## the aqueous cleavage of the Si-O bond of SiF2-O in the ring SiF2O(SiH2O)3 (a cluster model of SiO2) by HF with H3O⁺, 3 further explicit waters, etchant at 1 mol/L, its parts already together, associative path
ωB97M-V/SMD//B3LYP-D4 results
remark: this method missed its lab check; in ωB97M-V/SMD it lies below a neighboring minimum, so is no barrier from that side
ΔG‡(TS2, H transfer) measured from the separated reactants at 25 °C: 45.7 kJ/mol
ΔG‡ for Si-O bond cleavage via TS3 measured from the separated reactants at 25 °C: 41.4 kJ/mol

## SiCl/W(110), 1.14 nm² surface supercell
RPBE//rev-vdW-DF2 results
remark: at best metastable in rev-vdW-DF2; a forced packing, past saturation; lies above a mixture of thinner and denser layers in rev-vdW-DF2
adlayer energy of formation normalized per adsorbate, 11.4 adsorbates per nm², reference gases SiH4, HCl and H2: -0.98 eV
adlayer energy of formation normalized per adsorbate, 13.2 adsorbates per nm², reference gases SiH4, HCl and H2: -0.23 eV